Computed values

With PET-MAD corrected by r2SCAN, by classical dynamics, we obtain for Y2Pt5Ga4 (space group P-3m1) (temperature: 1200) an average coefficient of linear thermal expansion between 300 K and 1200 K from MD simulations using a DFT-corrected machine-learning potential of 13.7 ppm/K.
Calculations on stannite-type ZnCu2GeS4 with DFT-r2SCAN yield a formation energy of -0.56 eV per atom.
With DFT-r2SCAN, we obtain for RePt (space group R-3m) an incompressibility of 346 GPa.
Calculations on TiCaTeO6 (space group P2_1/c) with DFT-r2SCAN yield a total magnetic moment per atom of 0.00 Bohr magnetons per atom.
With HSEsol, we obtain for Zn8Mg3TlTe12 (space group P1) an average volume per atom of 29.9 A^3/atom.
With DFT-r2SCAN, we obtain for Zr8O2N7 (space group R-3m) a formation energy of -2.20 eV per atom.
Calculations on the (110) facet of PdO2 (space group Pnnm) with RPBE yield an adsorption energy of OH calculated with the RPBE functional of 1.18 eV, an adsorption energy of OOH calculated with the RPBE functional of 4.06 eV and a DFT-RPBE adsorption energy of OH relative to that of OOH of -2.88 eV.
Calculations on Ca2BaH5F (space group P321) with DFT-r2SCAN yield a calculated lowest direct bandgap of 3.86 eV.
Calculations on low-temperature tetragonal NiLa2O4 with r2SCAN+U yield a total magnetic moment per atom of 0.00 Bohr magnetons per atom.
With DFT-r2SCAN, we obtain for CaO3 (space group Aea2) a formation energy of -1.54 eV per atom.
With DFT-r2SCAN, we obtain for the (013) facet of Pt2Ta (space group Pnma) a surface formation energy of 1.99 J m-2.
Calculations on Ni15GdBa15LiO32 (space group P1) with r2SCAN+U yield an average volume per atom of 15.5 A^3/atom.